Simulation summary

Q: What does transition-state theory on rev-vdW-DF2//r2SCAN+rVV10 give for the reaction O-H* + GaCl3 → O-GaCl2* + HCl on amorphous SiO₂ with 4.1 OH/nm² (at a gas pressure of 10 Pa, in a 1.45 nm² simulation cell) (remark: this method missed its lab check on sticking probabilities; one patch of a glass that a learned potential made; the adsorbed and transition states count from slightly different forms of the surface; the reference surface relaxed to a lower form; the slab has a lower form)?
A: The Arrhenius activation energy of the reaction from the adsorbed state at 250 °C is 0.67 eV and the decadic logarithm of the rate coefficient in s⁻¹ for reaction out of the adsorbed state at 250 °C is 5.4.

Q: What does transition-state theory on rev-vdW-DF2//r2SCAN+rVV10 give for the reaction Ru(EtCp)(NC4H4) → C11H12NRu* + H* (by C-H scission; Ru(EtCp)(NC4H4) = (ethylcyclopentadienyl)(pyrrolyl)ruthenium) at a full inhibitor layer of acetic acid (bound by AcOH → C2H3O2* + ½ H2; 7.6 per nm²) on Ru(0001) (clean surface) (at a gas pressure of 10 Pa, in a 1.57 nm² simulation cell) (remark: not checked against measurements; an inhibitor lifts off the surface, over an unknown barrier; from a constrained structure, not a true saddle; includes a rearrangement of the surface; the inhibitors move aside, over an unknown barrier; with estimated vibrations)?
A: The Arrhenius activation energy of the reaction from the adsorbed state at 250 °C is 6.05 eV, the decadic logarithm of the rate coefficient in s⁻¹ for reaction out of the adsorbed state at 250 °C is -45.6 and the log10 γ (γ = reaction probability per collision) at 250 °C is -60.2.

Q: What does transition-state theory on r2SCAN+rVV10 give for the reaction N-H* + Hf(NMe2)4 → N-Hf(NMe2)3* + HNMe2 (Hf(NMe2)4 = tetrakis(dimethylamido)hafnium) at a full inhibitor layer of trichloro(propyl)silane (bound by Si(nPr)Cl3 + H* → SiC3H7Cl2* + HCl; 2.6 per nm²) on amorphous Si3N4 with 4.3 NH2 and 4.3 NH per nm² (1.16 nm² cell, gas at 10 Pa) (remark: not checked against measurements; an unconfirmed saddle; its edge-sharing tetrahedra may be unusually reactive; one patch of a glass that a learned potential made; the slab has a lower form; with estimated vibrations)?
A: The Arrhenius activation energy of the reaction from the adsorbed state at 250 °C is 2.43 eV, the lg(A/s⁻¹) for the forward reaction of the adsorbed reactant, T = 250 °C is 8.6, the decadic logarithm of the rate coefficient in s⁻¹ for reaction out of the adsorbed state at 250 °C is -14.8, the decadic logarithm of the reverse reaction rate constant, k in s⁻¹, at 250 °C is 7.9 and the log10 γ (γ = reaction probability per collision) at 250 °C is -27.4.